At the r2SCAN+rVV10 level, a polar Pca2_1 Hf$_{0.5}$Zr$_{0.5}$O$_2$(001) slab between the Ti faces of two TiN(111) electrodes shorted together (8 cation planes thick, ordered alloy, rock-salt TiN strained to fit the film, abrupt single-domain model, polarization counted from cubic fluorite, with Nb in place of the metal of the electrode's first plane at its top interface, at the bottom electrode) (remark: this method missed its lab check; includes any change in the interface's bonding) shows a Φ$_n$(P away from electrode) − Φ$_n$(P toward electrode) of 0.62 eV and an eff. screening length of 0.050 Å.